DFT results

At the DFT (r2SCAN) level, ordered Mg0.5Zn0.5Se (I-42d) shows an electron effective mass of 0.18 mₑ.

According to DFT-PBEsol, ordered Mg0.5Cd0.5S0.5Te0.25Se0.25 (Pm) has an electron effective mass of 0.16 mₑ.

At the TASK level, Se3S5 (P1) (remark: doubtful) shows an electron effective mass of 0.84 mₑ.

At the MS1 level, ordered Sc0.2In0.4Ga0.4N (Cm) shows an electron effective mass of 0.19 mₑ.